{"formula": "a-InGaZnO4 model prepared by cooling at 270 K/ps", "case": "In atom (bonded to 4 O; 3.42 Å from the defect) at interstitial H (charge +1; as a hydroxyl; nearest metals Zn at 2.4 Å, Zn at 2.5 Å, Ga at 2.6 Å, In at 2.8 Å and Zn at 2.8 Å)", "xc": "r2SCAN meta-GGA", "remark": "not checked against measurements; a learned potential made the glass; includes a lasting rearrangement of the glass; without the cell's charged background, about 0.2 eV higher per unit of positive charge; with the core hole its sign may differ", "initial-state In 1s binding-energy shift (relative to its element's mean in the defect-free film) [eV]": 0.00, "initial-state In 1s binding-energy shift (relative to the same atom without the defect) [eV]": -0.13}
{"formula": "amorphous indium gallium zinc oxide with an atomic ratio of In:Ga:Zn = 1:1:2", "case": "In atom (with a share of the trapped electrons; neighbours O at 2.17, 2.18 and 2.28 Å; nearest metal Zn at 2.75 Å; 3.66 Å from the defect) at interstitial H (charge -1; as a hydroxyl; nearest metals Zn at 2.5 Å, Zn at 2.5 Å, Zn at 2.6 Å, Ga at 2.7 Å and In at 2.8 Å)", "xc": "r2SCAN meta-GGA", "remark": "not checked against measurements; a learned potential made the glass; metals trap two of the electrons, and in HSE06 such forms are almost never as stable as charge +1; includes a lasting rearrangement of the glass; without the cell's charged background, about 0.2 eV higher per unit of positive charge; with the core hole its sign may differ", "initial-state In 1s binding-energy shift (relative to its element's mean in the defect-free film) [eV]": 0.48, "initial-state In 1s binding-energy shift (relative to the same atom without the defect) [eV]": 0.36}
{"formula": "amorphous indium gallium zinc oxide with an atomic ratio of In:Ga:Zn = 3:1:2", "case": "In atom (bonded to 6 O; 2.57 Å from the defect) at an O vacancy (charge 0; the missing O was bonded to 3 In; nearest metals In at 1.3 Å, In at 1.9 Å, In at 2.6 Å, In at 3.6 Å and Zn at 3.8 Å)", "xc": "r2SCAN meta-GGA", "remark": "not checked against measurements; a learned potential made the glass; with the core hole its sign may differ", "initial-state In 1s binding-energy shift (relative to its element's mean in the defect-free film) [eV]": 0.52, "initial-state In 1s binding-energy shift (relative to the same atom without the defect) [eV]": 0.61}
{"formula": "amorphous indium gallium zinc oxide with an atomic ratio of In:Ga:Zn = 2:1:1", "case": "In atom (bonded to 5 O; 2.69 Å from the defect) at interstitial H (charge +1; as a hydroxyl; nearest metals Zn at 2.4 Å, Ga at 2.5 Å, In at 2.7 Å, Zn at 2.8 Å and Ga at 3.1 Å)", "xc": "r2SCAN meta-GGA", "remark": "not checked against measurements; a learned potential made the glass; without the cell's charged background, about 0.2 eV higher per unit of positive charge; with the core hole its sign may differ", "initial-state In 1s binding-energy shift (relative to its element's mean in the defect-free film) [eV]": 0.39, "initial-state In 1s binding-energy shift (relative to the same atom without the defect) [eV]": 0.39}
{"formula": "indium gallium oxide (amorphous, 3 In per 1 Ga)", "case": "In atom (bonded to 5 O; to 6 O without the defect; 2.64 Å from the defect) at interstitial H (charge -1; as a hydroxyl; nearest metals In at 2.6 Å, In at 2.6 Å, In at 2.7 Å, Ga at 2.8 Å and Ga at 2.9 Å)", "xc": "r2SCAN meta-GGA", "remark": "not checked against measurements; a learned potential made the glass; it may ionize in a larger cell; metals trap two of the electrons, and in HSE06 such forms are almost never as stable as charge +1; without the cell's charged background, about 0.2 eV higher per unit of positive charge; with the core hole its sign may differ", "initial-state In 1s binding-energy shift (relative to its element's mean in the defect-free film) [eV]": -0.21, "initial-state In 1s binding-energy shift (relative to the same atom without the defect) [eV]": -0.03}
{"formula": "amorphous indium gallium zinc oxide with an atomic ratio of In:Ga:Zn = 4:2:3", "case": "In atom (bonded to 4 O and 1 H; to 5 O without the defect; 2.06 Å from the defect) at an O vacancy holding one H (charge -1; as H on metal; the missing O was bonded to 2 In and 2 Zn; nearest metals Zn at 1.8 Å, Zn at 1.9 Å, In at 2.1 Å, In at 2.5 Å and Zn at 3.6 Å)", "xc": "r2SCAN meta-GGA", "remark": "not checked against measurements; a learned potential made the glass; it may ionize in a larger cell; metals trap two of the electrons, and in HSE06 such forms are almost never as stable as charge +1; without the cell's charged background, about 0.2 eV higher per unit of positive charge; with the core hole its sign may differ", "initial-state In 1s binding-energy shift (relative to its element's mean in the defect-free film) [eV]": 0.60, "initial-state In 1s binding-energy shift (relative to the same atom without the defect) [eV]": 0.64}
{"formula": "amorphous In-Ga-Zn oxide (In:Ga:Zn = 3:1:1)", "case": "In atom (bonded to 5 O; 3.63 Å from the defect) at an O vacancy holding two H (charge +2; as one H on metal and a hydroxyl; the missing O was bonded to 2 In and 2 Zn; nearest metals In at 2.0 Å, Zn at 2.2 Å, In at 2.4 Å, Zn at 2.7 Å and Zn at 3.1 Å)", "xc": "r2SCAN meta-GGA", "remark": "not checked against measurements; a learned potential made the glass; without the cell's charged background, about 0.2 eV higher per unit of positive charge; with the core hole its sign may differ", "initial-state In 1s binding-energy shift (relative to its element's mean in the defect-free film) [eV]": -0.02, "initial-state In 1s binding-energy shift (relative to the same atom without the defect) [eV]": 0.01}